Computed values

VSi$_{2}$ (space group Pnma, #62)
functional: GGA-PBEsol
DOS near E$_{F}$ (about ±0.4 eV): 0.649 states/eV per atom

CuO (space group P4$_{2}$/mmc, #131), (110) plane strained biaxially by +1.5%
functional: r²SCAN
DOS near E$_{F}$ (about ±0.2 eV): 0.548 states/eV per atom
average band velocity magnitude at E$_{F}$: 3.022 10⁵ m/s
strain-induced change in total energy: 1.825 meV/atom
⟨σ$_{∥}$⟩ (tension positive): 1.970 GPa

GaAlSe3 (space group Cmc21), +2% uniaxial strain along [001], other dimensions held
functional: DD-RSH-CAM
computed E$_{gap}$: 1.9 eV

Sc$_{2}$Zr$_{3}$Co$_{2}$ (space group C2/m, #12)
functional: GGA-PBEsol
formation energy: -0.2 eV per atom

Ru$_{3}$CuGa$_{4}$ (space group R-3m, #166), at 12 gigapascals
functional: AM05
computed E$_{gap}$: 0.0 eV

La$_{6}$C$_{2}$SnSb (space group Fm-3m, #225)
functional: WC
cell volume per atom: 27 Å^3/atom

PtCuGaZn (space group F-43m)
functional: GGA-PBEsol
softest optical mode frequency at q = 0 (negative if unstable): 103.6 1/cm

BaRuPtO6 (space group P-31c)
functional: GGA-PBEsol
cell volume per atom: 15 Å^3/atom